Simulation summary

Calculations on HfI4/a-SiO2 with 4.1 surface Si-CH3 groups per nm² (coverage 0.69 per nm², reacted: split into HfI3 (on O) and I (on Si), 1 Hf-I bond opened) with rev-vdW-DF2//r²SCAN+rVV10 (remark: not checked against measurements; one small patch, and a learned potential made the glass; other products may be lower) yield a reactive chemisorption energy, gas-phase reference (negative = exothermic) of -1.14 eV.
Calculations on HfI4 on F-terminated monoclinic HfO2(-111), 18.3 F per nm² (coverage 0.76 per nm², reacted: split into HfI3 (on F) and I (on Hf), 1 Hf-I bond opened) with r²SCAN+rVV10 (remark: not checked against measurements; the surface is metastable, as it has a lower form; other products may be lower) yield a reactive chemisorption energy, gas-phase reference (negative = exothermic) of -1.49 eV.
With RPBE-D3//r²SCAN+rVV10, we obtain for HCl adsorbed on a bare InP(110) slab (coverage 0.68 per nm², reacted: split into Cl (on In) and H (on P), 1 Cl-H bond opened) (remark: the same calculation in r2SCAN+rVV10 missed its lab check; other products may be lower) a reactive chemisorption energy, gas-phase reference (negative = exothermic) of -1.20 eV.
Calculations on NF3-adsorbed hydroxylated m-ZrO2 (-111) surface, 4.5 bridging OH groups/nm² (coverage 0.75 per nm², reacted: split into NO (with O from the surface, unbound) and 3 × F (on Zr), 3 F-N bonds opened) with rev-vdW-DF2//r²SCAN+rVV10 (remark: not checked against measurements; other products may be lower) yield a reactive chemisorption energy, gas-phase reference (negative = exothermic) of -5.18 eV.